Calculated properties

formula, space group, case, expt., theory, CBM depth below vacuum [eV]
VTaO₅(010) slab, P2₁/m, thickness t = 9.3 Å, -, r2SCAN meta-GGA, 5.2
ferroelectric lithium tantalate(112̄0) slab, R3c, thickness t = 5.2 Å, -, HSE06@PBE, 1.9
ordered Cd₀.₈Hg₀.₂Te(100) slab, I4̄, thickness t = 20.5 Å, -, DFT (PBEsol), 4.5
stishovite (silicon dioxide), P4₂/mnm, "(110) surface, thickness t = 8.9 Å", "SiO2 (amorphous): electron affinity 0.9 eV (300 K, approximate)", PBE+D3(BJ), 4.4
tantala(010) slab, Pmmn, thickness t = 6.5 Å, Ta2O5 (phase not stated): electron affinity 3.3 eV, DFT (PBE), 3.6
β-MgCl2, P-3m1, "sheet, 1 layer", -, DFT-LDA, 2.7
rocksalt yttrium mononitride(110) slab, Fm3̄m, thickness t = 6.9 Å, -, DFT (PBEsol), 1.9
4H-SnS2, P63mc, "sheet, 2 layers", "SnS2 (P-3m1): electron affinity 4.16 eV (single crystal, 300 K, slight surface contamination, possible band bending, XPS and IPES)", r2SCAN+rVV10, 5.3